Crystal & Symmetry & Theory & Real permittivity ε′ at 633 nm & ε″(633 nm) \\
\hline
Sc₂YS₄ & Cmcm, #63 & DFT (r2SCAN) & 3.8 & 0.99 \\
PdAg₅Te₆ & C2/m, #12 & r2SCAN+rVV10 & -11 & 7.0 \\
HfTaTc2 & Fm-3m & DFT (r2SCAN) & 19 & 14 \\
Zr₅MgSb₃ & P6₃/mcm, #193 & DFT (r2SCAN) & -2.2 & 20 \\